Computed values

| formula | case | functional | remark | result |
|---|---|---|---|---|
| amorphous HfO₂ film surface with an areal OH density of 6.7/nm² | Hf(NO3)4 adsorbed on a full inhibitor layer of acetylacetone (enol) (bound by Hacac + OH* → C5H7O2* + H2O; 3.3 per nm²), less one molecule per cell,, 1.19 nm² supercell | r2SCAN+rVV10 | one patch of a glass that a learned potential made | nearest-neighbour distance from the molecule's O to surface H 2.17 angstrom; Δz of the precursor's Hf from the undisturbed layer's top heavy atom, positive above it 1.5 angstrom; net Bader charge on the adsorbed molecule -0.05 e |
| pristine (100) surface of TiN | reaction Ru(EtCp)2 → C14H17Ru* + H* (by C-H scission, on the surface's metal atoms; Ru(EtCp)2 = bis(ethylcyclopentadienyl)ruthenium) at a full inhibitor layer of (dimethylamino)dimethyl(octyl)silane (bound by SiMe2(nOct)(NMe2) → SiC12H28N* + ½ H2; 1.1 per nm²), 1.78 nm² supercell | r2SCAN+rVV10 | - | q_Bader of the reacting C atom at the transition state -0.28 e; q_Bader of the reacting H atom at the transition state -0.19 e |